Simulation summary

HSE06 predicts that Cu2MgGeO4 (P2/m) has a calculated bandgap of 2.46 eV.

r2SCAN+rVV10 gives HgF2·H2O (No. 4) a calculated bandgap of 2.32 eV.

QSGW predicts that rock-salt BaTe (Fm-3m) has a calculated bandgap of 3.48 eV.

HSE06 gives Ag15CdIn15MnS16Se16 (No. 3) a calculated bandgap of 1.21 eV.